Within r2SCAN meta-GGA, Ni6AlB2 (Immm) is found to have a plasma frequency of 2.71 eV, a rms Fermi velocity of 2.61 ×10⁵ m/s, a resistivity times mean free path of 18.8 ×10⁻¹⁶ Ω m², a lowest plasma frequency of 2.27 eV, a highest plasma frequency of 2.94 eV and a resistivity times mean free path along best axis of 16.6 ×10⁻¹⁶ Ω m².

Within r2SCAN meta-GGA, CaZn5Al2 (Immm) is found to have a plasma frequency of 5.80 eV, a rms Fermi velocity of 9.46 ×10⁵ m/s, a resistivity times mean free path of 14.5 ×10⁻¹⁶ Ω m², a lowest plasma frequency of 5.01 eV, a highest plasma frequency of 6.55 eV and a resistivity times mean free path along best axis of 12.3 ×10⁻¹⁶ Ω m².